## K7O24S6Ta (R-3)
hybrid DFT (HSE06) results
theoretical energy gap: 5.3 eV

## Au5Pd4 (I4/mmm)
DFT (r2SCAN) results
theoretical energy gap: 0.0 eV

## O9PrTa3 (P21/m)
hybrid DFT (HSE06) results
remark: 4f levels left out
theoretical energy gap: 4.8 eV

## F8Pu2Tl (C2/m)
hybrid DFT (HSE06) results
theoretical energy gap: 0.3 eV

## Mg6Ag5Ga (Cmmm)
DFT (r2SCAN) results
theoretical energy gap: 0.0 eV

## BaCr2F9Na (P21/c)
hybrid DFT (HSE06) results
theoretical energy gap: 5.6 eV

## NaBeCrTe3 (Cmcm)
hybrid DFT (HSE06) results
theoretical energy gap: 0.0 eV

## GeNRhSr (P4/nmm)
hybrid DFT (HSE06) results
theoretical energy gap: 0.0 eV

## KMnSe2 (P-1)
hybrid DFT (HSE06) results
theoretical energy gap: 0.9 eV

## CuLa4O12Rh2Zn (P-1)
hybrid DFT (HSE06) results
theoretical energy gap: 1.0 eV

## I6LiPb2Rb (R3)
r2SCAN+rVV10 results
theoretical energy gap: 2.6 eV

## F9K3Li2Rh (P-3m1)
hybrid DFT (HSE06) results
theoretical energy gap: 2.2 eV

## Ag8Zn (I4/mmm)
DFT (r2SCAN) results
theoretical energy gap: 0.0 eV

## PdPt2Se6 (P-31m)
hybrid DFT (HSE06) results
theoretical energy gap: 0.0 eV

## AsIn3SSe2 (Pmn21)
hybrid DFT (HSE06) results
theoretical energy gap: 1.0 eV

## Cu2NdO2PrS2 (P4mm)
hybrid DFT (HSE06) results
remark: 4f levels left out
theoretical energy gap: 2.9 eV